At the DFT (r2SCAN) level, non-crystalline BCH (atomic ratio B:C:H = 18:59:23, 2.281 g/cc) (remark: a learned potential made the glass) shows an εs of 10.8.
At the DFT (r2SCAN) level, amorphous Sn35Zn27Al25Ga13 oxide (remark: a learned potential made the glass) shows an εs of 14.0.
According to DFT (r2SCAN), non-crystalline Y0.51Hf0.38Ta0.11Ox (remark: a learned potential made the glass) has an εs of 17.9.
At the DFT (r2SCAN) level, non-crystalline ZrSiOx (Zr:Si = 59:41) (remark: a learned potential made the glass) shows an εs of 12.6.
According to DFT (r2SCAN), non-crystalline Sn0.35Zn0.27Al0.2Ga0.18Ox (remark: a learned potential made the glass) has an εs of 12.1.
At the DFT (r2SCAN) level, non-crystalline Si0.54B0.38K0.08Ox (remark: a learned potential made the glass) shows an εs of 4.04.
At the DFT (r2SCAN) level, non-crystalline Si0.37B0.24Al0.22La0.17Ox (remark: a learned potential made the glass) shows an εs of 7.84.
According to DFT (r2SCAN), non-crystalline Hf0.38Zr0.24Ta0.21Nb0.17Ox (remark: a learned potential made the glass) has an εs of 21.8.